First-principles data

r2SCAN meta-GGA predicts that Sr3CoPtO6 in R-3c has a lattice constant a of 9.576 Å and a lattice constant c of 11.25 Å.
r2SCAN meta-GGA predicts that Sr replacing Y in YAgCu in I4mm (substituted fraction x = 1/9) has a lattice constant a of 3.594 Å, a lattice constant c of 9.164 Å, a mean distance from the doped site to its 10 nearest neighbours of 3.073 Å and a change in volume per atom of 1.722 %.
r2SCAN meta-GGA predicts that Ag3Sn in I4/mmm has a lattice constant a of 4.270 Å and a lattice constant c of 8.284 Å.
r2SCAN meta-GGA gives Sr6Ga5N in R-3c a lattice constant a of 7.547 Å and a lattice constant c of 40.29 Å. Experiment gives Sr6Ga5N (R-3c) a = 7.58, c = 40.413 Å (trigonal).